DFT results

TaZrSi2 (R-3m), +2% biaxial strain in the (0001) plane, other dimensions held; r²SCAN; calculated band gap: 0.00 eV
HfTi3O8 (C222), +0.75% uniaxial strain along [100]; GGA-PBEsol; electron effective mass: 0.65 m_e
SrCaTi2O6 (I-42m), under 12 GPa; GGA-PBEsol; calculated band gap: 2.39 eV
Y2ScInN4 (R3m); PET-OMat-S (machine-learned potential); formation energy: -1.29 eV/atom
Ca2AlNbO6 (P4/mmm); MACE-MPA-0 (machine-learned potential); bulk modulus: 180 GPa
Ag5CuSn2 (Pmm2); GGA-PBE; density of states within about 0.2 eV of the Fermi level: 0.288 states/eV per atom
PtAu (P-6m2), +0.75% biaxial strain in the (0001) plane; revPBE (remark: without LO-TO splitting); highest zone-center phonon: 160 cm-1
MgGeSe2 (P3m1); AM05; volume: 25.8 Å³/atom
Cu2Sb2Se5, sheet; WC; density of states within about 0.2 eV of the Fermi level: 0.627 states/eV per atom
LiSnBi (F-43m); PET-OMat-S (machine-learned potential); formation energy: -0.10 eV/atom
Al4PAs2Sb (Pm), (010) biaxial strain, ε∥ = -2.25%, ε⊥ = 0; PET-OMAD-S (machine-learned potential); energy relative to the unstrained cell: 12.29 meV/atom; mean in-plane stress, positive in tension: -3.860 GPa
Pb3LaTa3O12 (R3m), +2% axial strain in the [0001] direction; GGA-PBEsol; volume: 13.3 Å³/atom
SiSn (F-43m); GGA-PBEsol; hole mass (harmonic mean over directions): 0.085 m_e
PbSe, sheet, biaxially strained in plane by +2.4%; MACE-MPA-0 (machine-learned potential); energy relative to the unstrained cell: 11.21 meV/atom; mean in-plane stress, positive in tension: 1.435 N/m
Al3P2As (P3m1), uniaxial [0001] strain of +1.5%, laterally clamped; GGA-PBE; energy relative to the unstrained cell: 2.260 meV/atom; uniaxial stress, positive in tension: 2.247 GPa
InOF (Fddd), +6.75% shear deformation between [100] and [010]; r2SCAN+rVV10 (remark: without LO-TO splitting); highest zone-center phonon: 647 cm-1
ZrWTe8 (P422); optB86b-vdW; density of states within about 0.2 eV of the Fermi level: 0.276 states/eV per atom
NaI (Fm-3m), +1.2% biaxial strain in the (001) plane; HSE06@PBE; calculated smallest direct gap: 4.587 eV [observed: unstrained NaI (Fm-3m): band gap 5.9 eV (300 K, Tl-activated scintillator)]
ZrTe2 (Cmce); LDA; volume: 29.6 Å³/atom
In2SSe2 (P-3m1); r2SCAN+D3(BJ); calculated smallest direct gap: 1.066 eV
Zn2TiSnO6 (R3), with the lattice vectors of Cd2TiSnO6; mBJ; electron effective mass: 0.66 m_e
AuSi2N3 (Cmc2_1), (100) biaxial strain, ε∥ = +2.4%, ε⊥ = 0; GGA-PBEsol (remark: doubtful); hole mass (harmonic mean over directions): 1.006 m_e
B1 CdSe; PET-OMat-S (machine-learned potential) (remark: without LO-TO splitting); highest zone-center phonon: 79 cm-1 [observed: CdSe (P63mc): zone-centre TO phonon 20.6 meV (300 K)]
TiMoS4 (P-6m2), +0.75% axial strain in the [1-100] direction; GFN1-xTB (tight binding) (remark: doubtful: it relaxed to a cell whose proportions differ from the given one's by over 8%); volume: 17.7 Å³/atom
CsV2P2 (I4/mmm), on the lattice of CsMn2P2; GGA-PBE; mean distance to the nearest neighbour: 2.597 Å; mean distance from the V site to its 4 nearest neighbours: 2.356 Å
wurtzite ZnSe (P6_3mc); GW (G₀W₀@PBE); calculated smallest direct gap: 2.423 eV [observed: band gap 2.8 eV (wurtzite)]
Ag4HfS4 (I-42m); GGA-PBEsol; calculated band gap: 0.92 eV
CoIr2Si6 (P-3m1); PBE+SOC; density of states within about 0.2 eV of the Fermi level: 0.331 states/eV per atom
ScGa2AlO6 (R3), +2.4% uniaxial strain along [0001]; GGA-PBEsol; volume: 10.0 Å³/atom
SnSi11 (Cm); PET-OMat-S (machine-learned potential); formation energy: 0.05 eV/atom
ordered GeS0.8Se0.2 (I4/mmm); LDA; density: 4.952 g/cm³; mean distance to the nearest neighbour: 2.624 Å; lattice constant a: 3.784 Å; lattice constant c: 26.71 Å; mean distance from the Ge site to its 6 nearest neighbours: 2.674 Å
B6NP2As3 (P3m1); r²SCAN; density of states within about 0.4 eV of the Fermi level: 0.027 states/eV per atom